Calculated properties

[r²SCAN+rVV10] (100)-oriented HfF4 surface, reaction Hf(N2H4)2* + 4 F* → Hf vacancy + HfF4(N2H4)2(g) at a top Hf atom (originally bonded to 6 F), simulation cell with a 1.52 nm² cross-section parallel to the surface (remark: not checked against measurements): desorption energy of the etch product = 4.82 eV
[ωB97M-V//r²SCAN+rVV10] sixfold-coordinated site on the α-AlF3 (01-12) surface, reaction Al(NH2)3* → Al vacancy + Al(NH2)3(g) at a top Al atom (originally bonded to 6 F), simulation cell with a 1.92 nm² cross-section parallel to the surface (remark: not checked against measurements): desorption energy of the etch product = 6.70 eV
[RPBE//r²SCAN+rVV10] (001)-oriented SnF4 surface, reaction Sn(C2H5)* + 3 F* → Sn vacancy + SnF3(C2H5)(g) at a top Sn atom (originally bonded to 6 F), simulation cell with a 1.65 nm² cross-section parallel to the surface (remark: not checked against measurements): desorption energy of the etch product = 1.52 eV
[RPBE//r²SCAN+rVV10] (110)-oriented ZnF2 surface, reaction Zn(dmae)* + F* → Zn vacancy + ZnF(dmae)(g) (dmae = 2-dimethylaminoethoxide) at a top Zn atom (originally bonded to 5 F), simulation cell with a 1.65 nm² cross-section parallel to the surface (remark: not checked against measurements): desorption energy of the etch product = 1.69 eV
[rev-vdW-DF2//r²SCAN+rVV10] fluorinated (110) surface of rutile SnO2 bearing 9.3 F atoms per nm², reaction Sn(acnac)* + 3 F* → Sn vacancy + SnF3(acnac)(g) (acnac = 4-iminopent-2-en-2-olate) at a top Sn atom (originally bonded to 5 O and 1 F), simulation cell with a 1.29 nm² cross-section parallel to the surface (remark: not checked against measurements; a state may be metastable; sensitive to the slab's thickness): desorption energy of the etch product = 4.05 eV
[HSE06-D3(BJ)//r²SCAN+rVV10] fluorinated m-ZrO2(-111) with 18.0 F/nm², reaction ZrH3* + F* → Zr vacancy + ZrH3F(g) at a top Zr atom (originally bonded to 6 F; already out on the surface, 6.4 Å from its lattice site), reconstructed surface, 1.33 nm² cell (remark: not checked against measurements; includes a rearrangement of the surface; the surface has many rebuilt forms, and lower ones may exist; the surface is metastable, as it has a lower form): desorption energy of the etch product = 3.96 eV
[RPBE//r²SCAN+rVV10] amorphous ZrF4 (a-ZrF4), reaction ZrH2* + 2 F* → Zr vacancy + ZrH2F2(g) at a top Zr atom (originally bonded to 6 F), simulation cell with a 1.39 nm² cross-section parallel to the surface (remark: not checked against measurements; one site of one small amorphous model): desorption energy of the etch product = 1.65 eV
[r²SCAN+rVV10] ScF3(100) at its fivefold site, reaction Sc(C2H5)2* + F* → Sc vacancy + ScF(C2H5)2(g) at a top Sc atom (originally bonded to 5 F), 1.62 nm² cell (remark: not checked against measurements; includes a rearrangement of the surface; the vacancy's form may be peculiar to r2SCAN+rVV10): desorption energy of the etch product = 5.29 eV